First-principles data

W (110), bare, reaction Hf(NMe2)4 → C8H23HfN4* + H* (by C-H scission; Hf(NMe2)4 = tetrakis(dimethylamido)hafnium) at a full inhibitor layer of aniline (bound by aniline → C6H6N* + ½ H2; 2.7 per nm²), less one molecule per cell,, 1.48 nm² periodic slab model by r2SCAN+rVV10 -> Bader charge of the reacting W atom at the transition state 0.21 e, Bader charge of the reacting C atom at the transition state 0.17 e, Bader charge of the reacting H atom at the transition state -0.22 e